Q: What does HSE06 give for interstitial oxygen near the interface between amorphous HfO2 and the underlying amorphous SiO2 (0.3 Å into the amorphous HfO2 from interface 2, bonded to 2 O at charge +2, bonded to 1 Hf + 1 Si at charge -2, Fermi level at the VBM of amorphous HfO2, against O2 molecules) (remark: one site in one model; probably a metastable form; not checked against measurements)?
A: The formation energy, charge state +1 is 0.41 eV and the formation energy, charge state 0 is 1.16 eV.

Task: estimate the rev-vdW-DF2 result for CCC(C)CCHCO* → CHCC(C)CC* + CO* on Ru(10-11).
Answer: dTS(C–C) of the breaking bond 1.60 Å, imaginary frequency of the transition state (magnitude, rigid slab) 82 cm^-1, q_Bader(ads) at the TS -1.72 e and ZPE correction to Ea,fwd -0.07 eV

Q: What does HSE06 on r2SCAN+rVV10 geometries give for polar orthorhombic Hf0.5Zr0.5O2 (space group Pca2_1) with 6.25% of the cations replaced by Al and 6.25% by Ta (stress-free, one quasi-random Hf14Zr14Al2Ta2O64 cell, lowest unconstrained path found for polarization reversal in 32 formula units) (remark: not checked against measurements)?
A: The ΔEsw (switching barrier) is 21.6 meV per formula unit.

Task: estimate the r2SCAN+rVV10 result for one In atom on free-standing monolayer 1H-WSe2 with a vacancy of one W and three of its Se neighbours (cut from the upper face) (where it lands from above, in a periodic sheet of 77 atoms).
Answer: highest occupied molecular orbital (HOMO) energy with respect to the vacuum on the atom's side of the sheet -4.83 eV and bottom empty electronic level, measured from the vacuum level on the side where the atom sits -4.42 eV

Task: estimate the LAK on r2SCAN geometries result for an In atom (bonded to 5 O at 2.05 to 2.18 Å) in amorphous InGaZnO4 (defect-free, quenched sample 1) (remark: such values missed their lab check, which had only other elements; a learned potential made the glass).
Answer: ¹¹⁵In quadrupole coupling C_Q (eQV_zz/h) 234 MHz

Q: What does ωB97M-V with measured sublimation enthalpies give for the reaction Mo(C6H6)(CO)3(g) + 3/2 O2(g) → Mo(s) + C6H6(g) + 3 CO2(g) (remark: this method missed its lab check)?
A: The reaction enthalpy ΔH at T = 298 K is -8.42 eV.

Q: What does r2SCAN+rVV10 give for the reaction O-H* + WF6 → O-WF5* + HF on methylated amorphous SiO2 (a model of SiOCH), with 2.8 Si-CH3 and 1.4 OH per nm² (1.45 nm² cell) (remark: this method missed its lab check on barriers; one patch of a glass that a learned potential made; the slab may have a lower form)?
A: The activation barrier from the adsorbed state is 0.83 eV and the apparent activation energy relative to the separated reactants is 0.31 eV.

Task: estimate the PBEsol result for rs-AlN with 16.7 cation% Mg and 16.7 cation% Ti (stress-free, one quasi-random Al32Mg8Ti8N48 cell) (remark: not checked against measurements).
Answer: a lattice parameter 4.122 Å

Task: estimate the PBEsol result for perovskite CaTiO3 with 6 Hf for Ti in 8 formula units (one quasi-random cell, stress-free, space group P1, pseudocubic axes a ≤ b ≤ c, single domain at 0 K and fixed strain) (remark: the same calculation in r2SCAN+rVV10 missed its lab check; the cell is polar, so this may be a frozen ferroelectric's response; r2SCAN+rVV10 overestimates undoped CaTiO3's permittivity).
Answer: directionally averaged static relative permittivity εr 40.4, εs along a 57.1, total (electronic + ionic) dielectric constant along b 37.5 and c-axis static dielectric constant 26.6

Task: estimate the r2SCAN+rVV10 + harmonic transition-state theory on rescaled r2SCAN geometries and vibrations result for H migration by the interstitial mechanism in Ti2N (P42/mnm) (no tunneling, in the fastest direction, along [001], under 1 bar of H2, as if the solution stayed dilute and no compound formed) (remark: not checked against measurements; rough, as the barrier is comparable to kT; beyond the dilute limit, so only a formal value).
Answer: log₁₀ of the permeability Φ (atoms m⁻¹ s⁻¹) at 100 °C 25.2, log₁₀ of the permeability Φ (atoms m⁻¹ s⁻¹) at 400 °C 22.5 and log₁₀ of the permeability Φ (atoms m⁻¹ s⁻¹) at 800 °C 21.2

Q: What does RPBE//rev-vdW-DF2 give for decomposition of surface-bound RuCl(CO) to Ru(CO)* and Cl* on Ru/Si-terminated CsCl-type RuSi (110) (remark: this method puts whole depositions too far uphill)?
A: The surface reaction energy ΔE, each adsorbate in its own cell is 0.76 eV.

Q: What does harmonic transition-state theory on RPBE//rev-vdW-DF2 give for *CH3NCH → *CH2NCH + *H on NiSi2(111) (Si-terminated) (remark: the surface itself rearranges)?
A: The log10 of the reverse rate coefficient in s⁻¹ per surface site at 300 °C, for unit coverages of the reacting species is 7.2.